Simulation summary

rhombohedral As2K2O7Pb [R32]; r2SCAN; hole eff. mass (ab plane): 6.4 m_0; m_h* (∥ c): 0.89 m_0
Y3Ga5HfO14 [P321]; r2SCAN; hole eff. mass (ab plane): 44 m_0; m_h* (∥ c): 1.6 m_0